r2SCAN molecular dynamics predicts that the recoil ejection of SiH from the surface of initially bare Si(111), with adatoms and rest atoms (2×2), then modified (added H: 1.3 per nm²) (kick along the outward normal to the group SiH as a whole, which has 3 Si-Si bonds to the surface and whose Si lies 1.49 Å below the highest atom, 1.54 nm² cell at 0 K, one trajectory after a recoil of 9.114 eV) has a vertical displacement of SiH at 96.69 fs of 3.53 angstrom.